amorphous InGaZnO4 with 6.9 OH per nm², F atom (in a molecule with no bond to the surface; bonded to Cl; accepting an H bond from O; one of 2 alike) of intact adsorbed ClF3, coverage 0.86 per nm² by r2SCAN on r2SCAN+rVV10 geometries (remark: one small patch, and a learned potential made the glass; the surface is metastable, as it has a lower form; at best metastable, as a reacted form is lower; less sure, as electrons probably drifted into a level that the hole pulls down; a charge-transfer final state, so the main line may lie higher) → Bader charge of F (with the core hole, counting its charge) 0.07 e, adsorbate's gain of Bader electrons with the core hole (which overstates the charge transfer) 0.43
a-HfO$_{2}$ with F coverage of 6.7 nm⁻², surface F atom (bonded to Si of the adsorbate; 1.9 Å below the adsorbate-free surface's top heavy atom) beside reacted Si2Cl6 (split into Cl5FSi2 (with F from the slab, on Hf) and Cl (on Hf)), coverage 0.84 per nm² by r2SCAN on r2SCAN+rVV10 geometries (remark: one small patch, and a learned potential made the glass; the surface is metastable, as it has a lower form; other products may be lower) → Bader charge of F (ground state) -0.87 e, Bader charge of F (with the core hole, counting its charge) -0.07 e
hexagonal tungsten carbide in P-6m2, F bound to the C vacancy, F next to 6 W and 8 C by r²SCAN → Bader charge of F -0.79 e, Bader volume of F 8.0 Å³
one fluorine atom introduced into the amorphous Ta$_{50}$C$_{25}$N$_{25}$ structure, in one cell, at the highest saddle of the easiest endless path, with nearby atoms Ta 2.03, Ta 2.11, Ta 2.18 Å away by r²SCAN (remark: a learned potential made the glass) → Bader charge of F -0.82 e, rough partial volume of F 9.7 Å³, largest displacement of a host atom (one of N) 1.15 Å